MnK$_4$F$_6$ in No. 167 by r2SCAN+U -> electron effective mass m$_n$* (density of states) 0.35 m_0, electron effective density of states (Nc) at 300 K 5.2e+18 cm^-3, energy difference from the first conduction band to the next with the same spin 1.96 eV, exchange splitting between the conduction band minima of the two spin channels 0.22 eV, m$_h$ 34 m_0, hole density-of-states effective mass 18 m_0
TlPbNdBr6 in P-31c by r2SCAN+rVV10 -> electron effective mass m$_n$* (density of states) 5.2 m_0, electron effective density of states (Nc) at 300 K 3e+20 cm^-3, energy offset of the second conduction band from the first 0.00 eV, m$_h$ 1.0 m_0, hole density-of-states effective mass 0.96 m_0, valence band effective density of states N$_v$ at 300 K 2.4e+19 cm^-3